First-principles data

Compound, Symmetry, Theory, Average hole effective mass [m_0]
Cd5Te4I2, Cm, "r2SCAN, averaged at 300 K", 1.03
AgAlO₂, #194, "r2SCAN, averaged at 300 K", 2.606